First-principles data

ordered Zn₀.₅Cd₀.₅Se₀.₂₅Te₀.₇₅ (#160), (0001) in-plane biaxial strain of -3.6%
functional: r2SCANh
calculated electronic band gap: 1.27 eV

Li2CdZnP2 (R3m), +2% biaxial strain in the (0001) plane, other dimensions held
functional: DFT-PBEsol
min. optical phonon freq. at Γ (imag. as negative): 76.11 1/cm

HfTe₂, 2D slab
functional: HSEsol
calculated electronic band gap: 0.00 eV

rock-salt YSb (#225)
functional: DFT (r2SCAN)
average DOS within approximately ±0.2 eV of the Fermi level: 0.110 states/eV per atom
G_VRH: 39.80 GPa
Young's modulus E in the Hill approximation: 98.79 GPa
c11: 151.4 GPa
c12: 19.68 GPa
c44: 28.05 GPa

ordered Na₀.₅Li₀.₅C (#15), (001) in-plane biaxial strain of -1.5%
functional: MACE-MPA-0 (machine-learned potential)
energy difference ΔE with respect to the unstrained lattice: 1.874 meV per atom
mean in-plane stress σ_∥ (positive = tensile): -1.401 GPa

MgCd₅S₆ (#156)
functional: PET-OMat-S (machine-learned potential)
mean atomic volume: 25.7 A^3/atom

MoFeGa (#107)
functional: PET-OMat-S (machine-learned potential)
enthalpy of formation: -0.07 eV/atom

ordered Sn₀.₅Ge₀.₅Te (#31), (010) in-plane biaxial strain of -2.25%
functional: rVV10
maximum distance from Te to its first-shell neighbors: 3.035 Å
strain along the (010) plane normal: 0.846 %

CoAgSi₂ (#26)
functional: revPBE
remark: doubtful: it includes the strain energy of another functional's geometry
enthalpy of formation: -0.05 eV/atom

AlIn3N2As2 (Pm), -2.25% uniaxial strain along [100]
functional: PBE+D3(BJ)
average DOS within approximately ±0.2 eV of the Fermi level: 0.138 states/eV per atom
energy difference ΔE with respect to the unstrained lattice: 1.129 meV per atom
applied uniaxial stress (σ > 0 for tension): -0.781 GPa

TiSiO₄ (#216)
functional: GW (G₀W₀@LDA)
calculated electronic band gap: 7.26 eV

YSc₂AlN₄ (#160)
functional: PET-OMAD-S (machine-learned potential)
mean atomic volume: 11.2 A^3/atom

AlB2-type ThAl₂, +1.2% [0001] uniaxial strain
functional: DFT (r2SCAN)
min. optical phonon freq. at Γ (imag. as negative): 140.6 1/cm

Ag₃VF₈ (#63)
functional: DFT (r2SCAN)
magnetic moment: 0.00 μB/atom

cubic spinel ZnIn₂O₄, +2% [111] uniaxial strain
functional: CHGNet 0.3.0 (machine-learned potential)
energy difference ΔE with respect to the unstrained lattice: 1.965 meV per atom
applied uniaxial stress (σ > 0 for tension): 2.400 GPa

SrC2N2S2 (C2/c), -2.4% uniaxial strain along [010]
functional: HSEsol
calculated direct gap E_g,dir: 4.878 eV